DFT results

formula	case	functional	remark	result
hydroxylated hexagonal La2O3(0001) with a surface OH concentration of 10.0 × 10¹⁴ cm⁻²	Hf atom (in Cl3Hf; bonded to 3 Cl, and to 3 O of the surface) of the adsorbed product of the step O-H* + HfCl4 → O-HfCl3* + HCl, at a coverage of 0.83/nm²	r2SCAN on r2SCAN+rVV10 geometries	one of several forms of this termination; the surface is metastable, as it has a lower form; the product may have lower forms; a little less sure, as it converged slowly	Bader charge of Hf with the core hole (hole charge included) 2.59 e; Bader electrons gained by the adsorbate upon core-hole creation (overestimates the charge transfer) 0.49
the reaction CH3CH(CH3)O* → CH3C(CH3)O* + H* on Ru(0001)	-	harmonic transition-state theory on rev-vdW-DF2	this method missed its lab check on barriers	log10 of the rate constant of the forward reaction in s⁻¹ at 200 °C 6.4; log10 of the rate constant of the forward reaction in s⁻¹ at 300 °C 7.6; log10 of the rate constant of the forward reaction in s⁻¹ at 400 °C 8.4; 300 °C reverse rate constant per site at unit coverages, log10(k/s⁻¹) 7.4
polar orthorhombic (Pca21) Hf0.5Zr0.5O2 with Mg on 3.12% of the cation sites and compensating vacancies on 1.56% of the O sites	(001) film at +2% biaxial strain, one quasi-random Zr16Hf15MgO63 cell, uniform polarization reversal with the polar and spacer layers swapping roles	DFT (r2SCAN)	not checked against measurements	polarisation switching barrier 12.0 meV per formula unit; energy offset of the reversed-polarization state from the starting state, without dopant migration 10.1 meV per formula unit; Ps = ΔP/2 along the c axis 39.6 μC/cm²
tetragonal-phase (P4mm) PbTiO3(001) with SrO-terminated SrRuO3(001) top and bottom contacts shorted together	17 cation planes thick, ending in TiO2, at -1% biaxial strain, cubic perovskite SrRuO3 strained to fit the film, abrupt single-domain model, at the interface that the polarization points toward	r2SCAN+rVV10	not checked against measurements	d_int (last cation plane of the film to first plane of the electrode) 1.94 angstrom; rumpling of the electrode's first atomic plane 0.24 angstrom; areal charge density σ of the nearer electrode half from Bader analysis 0.13 e/nm²; Bader atomic charge averaged over the film's outermost O atoms -1.28 e; max. height of film O above the film's terminating cation layer -0.17 angstrom